formula; system; method; remark; result
the reaction Me-amd* + NH3* → HMe-amd* + NH2* on Ru(10-15); HMe-amd: N,N'-dimethylacetamidine, Me-amd: N,N'-dimethylacetamidinate; optB88-vdW//rev-vdW-DF2; not checked against measurements; reaction energy (each species adsorbed separately) -0.11 eV
the reaction Mo(CH2CHCH2)(CO)* → Mo(CH2CHCH2)* + CO* on Mo(110); -; r2SCAN+rVV10//rev-vdW-DF2; this method puts whole depositions too far uphill; reaction energy (each species adsorbed separately) 0.60 eV
cyclo[CCCH₂CH₂CCHCHCH₂]* + O* → cyclo[CCCH₂CHCCHCHCH₂]* + OH* on Rh(211); -; r2SCAN+rVV10//rev-vdW-DF2; "not checked against measurements; the slab's lower magnetic state isn't used"; reaction energy (each species adsorbed separately) -0.33 eV
bare (110) face of tungsten; "reaction Hf(OtBu)4 → C16H35HfO4* + H* (by C-H scission; Hf(OtBu)4 = tetrakis(tert-butoxo)hafnium) at a full inhibitor layer of ethanol (bound by EtOH → C2H5O* + ½ H2; 6.7 per nm²), simulation cell cross-section 1.48 nm²"; rev-vdW-DF2//r2SCAN+rVV10; "not checked against measurements; a product has no bond to the surface, and might desorb"; reaction energy (from the separated reactants to the adsorbed products) 1.32 eV